DFT results

HfWO4 (I4_1md), (110) face, 9.6 Å slab
functional: HSE
electron affinity (EA): 4.37 eV

yttrium tribromide, neutral Va_Y in a sheet, 32 atoms/cell
functional: DFT-LDA
electron affinity (EA): 6.32 eV

zinc tungsten oxide, thin film exposing the (001) face, film thickness ca. 8 Å, Miller indices {101} in the underlying tetragonal lattice, S substitution at the outermost O positions
functional: GGA-PBEsol
electron affinity (EA): 5.54 eV

RuTlF6 (R-3m), (11-20) face, 3.9 Å slab
functional: HISS
electron affinity (EA): 5.78 eV

In3AlN2As2 (Cm), (010) surface, 7.3 Å film
functional: HSE
electron affinity (EA): 4.36 eV

SbS2, Bi_S (next to 1 Sb) in a sheet, 1 out of 20
functional: HSE
remark: doubtful: the cells may differ in a second way, such as a distortion that only some of them made, so their differences needn't come from the stated change
electron affinity (EA): 4.54 eV

ordered HfS0.5Se1.5 (Pmn2_1), free-standing 2D crystal, 1-layer slab
functional: rVV10
electron affinity (EA): 5.12 eV

In3P2As (Pmn2_1), (100) face, 4.2 Å slab
functional: HSE
electron affinity (EA): 3.34 eV

CsTlZn2Sb2 (P-3m1), (11-20) face, 6.8 Å slab
functional: r²SCAN
electron affinity (EA): 2.88 eV

Zr3S2Se3Te (Cm), sheet, 2 layers
functional: mBEEF
electron affinity (EA): 5.30 eV

Li4OBr2 (I4/mmm), (100) surface, 5.8 Å film
functional: rMS-RPBEl
electron affinity (EA): 1.47 eV

barium hexafluoronickelate(IV) (R-3m), (11-20) face, 3.7 Å slab
functional: SG4
electron affinity (EA): 6.43 eV